DFT results

SevenNet-0 (machine-learned potential) gives cubic WAg3 (space group Pm-3m, No. 221) a longitudinal wave velocity of the polycrystalline aggregate of 3.669 km s⁻¹, a transverse sound velocity vt of the polycrystalline aggregate of 1.667 km s⁻¹ and a Debye characteristic temperature from elastic data of 215.0 K.
r²SCAN gives VAu3 (space group Pm-3m) (on the lattice of VPt3) (remark: doubtful) a longitudinal wave velocity of the polycrystalline aggregate of 4.490 km s⁻¹, a transverse sound velocity vt of the polycrystalline aggregate of 1.611 km s⁻¹ and a Debye characteristic temperature from elastic data of 221.9 K.
PET-OMat-S (machine-learned potential) gives cubic Gd3Al5O12 (gadolinium aluminum garnet) (space group Ia-3d, No. 230) a longitudinal wave velocity of the polycrystalline aggregate of 7.088 km s⁻¹, a transverse sound velocity vt of the polycrystalline aggregate of 4.047 km s⁻¹ and a Debye characteristic temperature from elastic data of 595.5 K.
MACE-MPA-0 (machine-learned potential) gives cubic NiCo2 (space group Fd-3m, No. 227) a longitudinal wave velocity of the polycrystalline aggregate of 6.154 km s⁻¹, a transverse sound velocity vt of the polycrystalline aggregate of 3.111 km s⁻¹ and a Debye characteristic temperature from elastic data of 459.4 K.